Simulation summary

Calculations on the dissociation NiO(Me-amd)* → NiO* + Me-amd* on the Ni(111) surface (Me-amd: N,N'-dimethylacetamidinate) with rev-vdW-DF2 yield a Ni-N distance in the transition state (breaking bond) of 2.79 Å, a magnitude of the transition state's imaginary frequency (rigid slab) of 91 cm-1, a net Bader charge on the adsorbate in the transition state of -1.00 e and a zero-point correction to the forward barrier of 0.00 eV.

Calculations on polar Pca2₁ ZrO2 containing Ba on 6.25% of cation sites together with compensating O-site vacancies on 3.12% of O sites ((001) film, in-plane biaxial strain 0%, a single quasi-random Zr30Ba2O62 configuration) with r2SCAN+rVV10 yield a volume per cation site of 34.55 Å³, a mean polar displacement of the anions from their fluorite sites of 0.296 Å and a mean in-plane stress (positive if tensile) of 0.0 GPa.

Calculations on a Si atom (bonded to 4 O at 1.60 to 1.68 Å; 2.6 Å into the amorphous SiO2 from the SiO2/HfO2 interface nearest the channel's lower face) in a stack of HfO2/SiO2 on a (001)-oriented silicon substrate with PBEsol ΔSCF on HSE06 geometries (remark: atoms' shifts narrowly missed their lab check; one small model of the interface; the frozen core made Si's shifts 12% too large in test molecules; includes this model's interface dipole) yield a core-level Si 2p binding-energy shift (relative to the mean line inside the Si) of 4.26 eV, an initial-state part of the Si 2p shift (relative to the mean line inside the Si) of 2.28 eV and a final-state (screening) part of the Si 2p shift (relative to the mean line inside the Si) of 1.98 eV.

With r²SCAN, we obtain for Ti at the Σ19 (116)[1-10] symmetric tilt grain boundary in bcc Mo (1.63 solute atoms per nm²) (remark: this method missed its lab check) a segregation energy from its most stable site in bulk Mo (negative if bound) (most stable site) of -0.10 eV.

Calculations on the second transition state in the aqueous oxidation of the Ge-Si bond of Ge(GeH3)2(OH)-SiH3 (a cluster model of SiGe) by peracetic acid (3 further explicit waters, etchant at 1 mol/L, multistep oxidation; at this point: Ge-O forms, Ge-Si breaks and O-O breaks) with B3LYP-D4/C-PCM yield a Ge-Si distance (bond to the leaving group) of 2.486 Å, a magnitude of the imaginary frequency of 419 cm-1, a Ge-O distance (forming bond) of 2.692 Å and an angle between the forming bond and the bond to the leaving group of 41 degrees.

With GGA-PBEsol, we obtain for the Ni vacancy on Ni/Si-terminated δ-Ni2Si(001) (lowest-energy termination, no surface reconstruction) (remark: the same calculation in r2SCAN missed its lab check on pure metals' adatoms; a lower path may exist; a lower form of the defect may exist; this ideal face wouldn't be stable in equilibrium) a migration barrier (across [010]) of 1.72 eV and an activation energy of diffusion, formation plus migration (across [010], stoichiometric crystal at 300 °C) of 2.17 eV.

With CCSD(T)//ωB97X-D3(BJ), we obtain for the gas-phase dissociative ionization e⁻ + CF2=CFCH=CH2 → CH2CCFCF2 + H⁺ + 2 e⁻ (parent molecule: 1,1,2-trifluoro-1,3-butadiene) a thermochemical threshold energy at 0 K of 18.15 eV.

With HSE, we obtain for F on O's site in amorphous In-Ga-Zn oxide (In:Ga:Zn = 1:1:4) (at an O site originally bonded to Zn at 1.91 Å, Zn at 1.95 Å, Zn at 1.96 Å, In at 2.18 Å) (remark: a learned potential made the glass; not checked against measurements; one site in one model; includes a lasting rearrangement of the glass) a transition level below conduction band (+1/-1) of -1.03 eV.

Calculations on a free-standing (100) film of 10 cation layers cut from rutile (P42/mnm) TiO2 (bare) with r2SCAN+rVV10 (remark: this method missed its lab check) yield a change from the bulk in the spacing between cation layers 1 and 2 (counted from the face with the higher vacuum level) of -2.3 %, a change from the bulk in the spacing between cation layers 2 and 3 (counted from the face with the higher vacuum level) of 1.8 %, a change from the bulk in the spacing between cation layers 3 and 4 (counted from the face with the higher vacuum level) of -0.8 %, a change from the bulk in the spacing between cation layers 4 and 5 (counted from the face with the higher vacuum level) of 0.7 %, a change from the bulk in the spacing between cation layers 5 and 6 (counted from the face with the higher vacuum level) of -0.5 % and a change from the bulk in the spacing between cation layers 6 and 7 (counted from the face with the higher vacuum level) of 0.7 %.

With r²SCAN, we obtain for S substituting for Al at the coincidence interface of RuAl(110) with Ta-terminated WC-type TaN(0001) (solute at an Al site, 3.4 Å from the interface plane, 1.51 nm² of interface per solute atom, matching 6:10 surface unit cells, rotated 24.7°, TaN at 1.6% and -0.5% strain) (remark: not checked against measurements; an idealized interface, with no sites tried inside the TaN) a segregation energy from a substitutional site in bulk RuAl (negative if bound) of 0.16 eV.

With r2SCAN+rVV10, we obtain for the band of the rock of CH2 bonded to C and N (mixed with the rock of CH3 bonded to C; rock of CH3 bonded to N; the higher in wavenumber of 2 such; one mode per cell) at the reacting site after the step O-H* + Hf(NEtMe)4 → O-Hf(NEtMe)3* + HNEtMe on alpha-cristobalite SiO2 (101) surface carrying 4.9 × 10¹⁴ single silanols/cm² (lateral cell size 1.6 nm²) (remark: not checked against measurements; the product may have lower forms) an infrared intensity (per cell, field normal to the surface) of 0.1 km/mol.

With ωB97X-D3(BJ), we obtain for the product-side complex on the gas-phase ligand-exchange pathway from Al(CH3)2Cl + AlI3 to Al(CH3)ClI + Al(CH3)I2 (singlet spin state) a Al-C distance (bond that the reaction forms) of 1.93 Å and a Al-C Mayer bond order (bond that the reaction forms) of 1.17.